First-principles data

formula & symmetry & case & method & remark & result & measured \\
\hline
LaCrSe3(001) surface & Pnma & outermost layer Se, subsurface La & r2SCAN & - & outer atoms move out from slab middle (Se) 0.08 Å & - \\
Ti & P63/mmc & vacancy-mediated vanadium diffusion on the Ti sublattice, hcp & r2SCAN & The search reached its limit of time before it had tried every likely hop, so a lower path is likelier than usual & migration barrier (in all three dimensions) 0.50 eV; top of the highest hop in which the guest moves 0.50 eV; activation energy of diffusion 2.75 eV; vacancy formation energy 2.34 eV; solute-vacancy binding energy (positive if they attract) 0.09 eV & Ti (β, Im-3m): activation energy of diffusion = 135 kJ/mol (for V) \\